Simulation summary

Within HISS+SOC, NiCuTe in F-43m (-2% biaxial strain in the (001) plane) (remark: without LO-TO splitting) is found to have a top zone-centre optical mode of 232 cm^-1.
Cu<sub>2</sub>CdPbSTe<sub>3</sub> in Cm was studied in LDA, where its V/N equals 27.2 Å3/atom.
Zr3InB in Pm-3m was studied in r2SCAN, where its lattice parameter along the a axis equals 4.657 Å, its theoretical density equals 6.564 g cm⁻³ and its average distance from each atom to its closest neighbor equals 2.522 Å.
Ni<sub>2</sub>PdIn in P4/mmm was studied in SCAN, where its D(E) averaged from about 0.2 eV below to about 0.2 eV above E<sub>F</sub> equals 0.644 states/eV per atom, its spin polarization ratio near the Fermi energy equals -63.85 % and its largest on-site spin moment equals 0.470 Bohr magnetons.
B2 RuAl in Pm-3m (-0.75% biaxial strain in the (110) plane) was studied in PBEsol, where its lowest zone-centre optic mode frequency (negative when imaginary) equals 319.1 cm^-1.
CaGa<sub>2</sub>SiN<sub>4</sub> in I-42m (at 6 GPa) was studied in r2SCAN, where its lowest zone-centre optic mode frequency (negative when imaginary) equals 203.3 cm^-1, its average ε<sub>∞</sub> equals 5.336 and its n<sub>avg</sub> (long-wavelength limit, mean over directions) equals 2.310.
Within HSE06, Ti<sub>4</sub>RuPd in P4/mmm (-1% biaxial strain in the (001) plane) is found to have a theoretical bandgap of 0.00 eV.
Cu<sub>3</sub>Ir<sub>4</sub>Ge<sub>2</sub> in P-3m1 (on the lattice of Cu3Co4Ge2) was studied in r2SCAN, where its average distance from each atom to its closest neighbor equals 2.379 Å and its mean distance between the iridium site and the 14 closest atoms equals 2.625 Å.
TaHfWMo in F-43m was studied in PBEsol, where its C<sub>44</sub> equals 61.76 GPa, its Poisson's ratio (Hill) equals 0.363, its polycrystalline longitudinal elastic wave velocity v<sub>l</sub> equals 4.417 km s⁻¹, its transverse acoustic velocity v<sub>T</sub> in polycrystalline form equals 2.045 km s⁻¹ and its θ<sub>D</sub> from the mean sound velocity equals 266.6 K.
LiClF<sub>2</sub> in P6<sub>3</sub>/mmc was studied in GAM, where its theoretical min. direct gap equals 1.885 eV.
Li<sub>2</sub>H<sub>4</sub>O<sub>2</sub>BrI in Pmm2 (+1% uniaxial strain along [001]) was studied in LDA, where its V/N equals 12.9 Å3/atom.
Within PBEsol, Li<sub>2</sub>CdSiSe<sub>2</sub>STe in Cm (+2.4% biaxial strain in the (001) plane) is found to have a V/N of 24.2 Å3/atom.